Within r2SCAN+rVV10, the band of the rock of CH2 bonded to C and N (mixed with the rock of CH3 bonded to C; the lower in wavenumber of 2 such; 2 modes per cell) at the reacting site before the step O-H* + (O)2Hf(NEtMe)2* → (O)3Hf(NEtMe)* + HNEtMe (earlier: Hf(NEtMe)4 binds at O-H and loses NEtMe as HNEtMe, then the grafted group loses NEtMe as HNEtMe to another O-H) on amorphous SiO2 with 4.1 OH per nm² (1.5 nm² cell) (remark: such values missed their lab check in r2SCAN+rVV10; one small patch, and a learned potential made the glass) is found to have a harmonic wavenumber of the lowest mode in the band of 807 cm-1 and a harmonic wave number of the uppermost mode in the band of 816 cm-1.
Within r2SCAN+rVV10, the band of the antisymmetric Mo-Cl stretch of Cl bonded to Mo (2 modes per cell) at the reacting site before the step O-MoCl4* + H2O → O-MoCl3(OH)* + HCl (earlier: MoCl5 binds at O-H and loses Cl as HCl) on hydroxylated α-Al2O3(0001) (15.3 bridging OH/nm²) (1.4 nm² cell) (remark: such values missed their lab check in r2SCAN+rVV10; less sure, as it couples to atoms that were held) is found to have a harmonic wavenumber of the lowest mode in the band of 373 cm-1 and a harmonic wave number of the uppermost mode in the band of 386 cm-1.
The band of the rock of CH3 bonded to Si (the highest in wavenumber of 4 such; 3 modes per cell) at the reacting site after the step N-H* + SiMe3(NMe2) → N-SiMe3* + HNMe2 on amorphous Si3N4 slab bearing 4.3 NH2 and 4.3 NH per square nanometer of surface (1.2 nm² cell) was studied in r2SCAN+rVV10 (remark: such values missed their lab check in r2SCAN+rVV10; one small patch, and a learned potential made the glass; the product may have lower forms), where its harmonic wavenumber of the lowest mode in the band equals 836 cm-1, its harmonic wave number of the uppermost mode in the band equals 873 cm-1, its vibrational wavenumber (harmonic, probing field normal to the surface) equals 870 cm-1 and its harmonic frequency ω as probed by a surface-parallel IR field equals 853 cm-1.
Within r2SCAN+rVV10, the band of the symmetric C-H stretch of CH2 bonded to C and N (3 modes per cell) at the reacting site after the step Si-H* + Hf(NEt2)4 → Si-Hf(NEt2)3* + HNEt2 on H-terminated Si(100)-(2×1) (one H per dimer atom) (1.2 nm² cell) (remark: the product may have lower forms) is found to have a harmonic wavenumber of the lowest mode in the band of 2921 cm-1 and a harmonic wave number of the uppermost mode in the band of 2932 cm-1.